- TlLuCdTe3 [Cmcm]: r²SCAN+rVV10 mean atomic volume 32 Å^3/atom
- ScAgSn [P-62m], (11-21) surface: r²SCAN surface energy σ 1.1 J/m²
- LuAlTeO6 [P312]: HSE06 theoretical band gap 5.5 eV
- NaYNiRuO6 [P21]: r²SCAN+U heat of formation -2.0 eV atom⁻¹
- LuScO3 (lutetium scandium oxide) [Cmcm]: HSE06 heat of formation -3.6 eV atom⁻¹
- Sr4Sn3VO12 [P21/m]: r²SCAN+U (remark: the magnetic order is undecided) maximum on-site magnetic moment 0.81 μ_B, μ_0M_s 0.05 T, ferromagnetic stabilization energy relative to the lowest competing magnetic order 0.0 meV per magnetic atom
- InCl (indium monochloride) [Fm-3m]: PBE heat of formation -0.8 eV atom⁻¹ [experimental value: InCl (P213): formation enthalpy = -186.2 kJ/mol (298.15 K)]
- 2H-stannic sulfide: derived from the RPA on formation and cohesion (on PBEsol's orbitals) random-phase approximation (RPA) formation energy E_f normalized per S atom -0.78 eV
- SrNi2Sn2 [I4/mmm]: r²SCAN density ρ 6.83 g/cm³, formation energy with respect to competing phases 35 meV per atom, E_coh 3.91 eV atom⁻¹, DOS at the Fermi level 0.61 per eV per atom
- ZrCl2 (zirconium(II) chloride) [Pnma]: HSEsol theoretical E_g (direct) 1.04 eV, density ρ 3.74 g/cm³, formation energy with respect to competing phases 60 meV per atom
- AcSI [Pnma]: HSE06 theoretical band gap 3.3 eV
- CrAsTe3 [Pmc21]: r²SCAN+rVV10 heat of formation -0.2 eV atom⁻¹